- rock-salt SrO supercell with 1 of its 16 Sr atoms replaced by Ba, stress-free: r2SCAN+rVV10 (remark: not checked against measurements) energy relative to 0.937 rock-salt SrO + 0.063 rock-salt BaO 15.3 meV per formula unit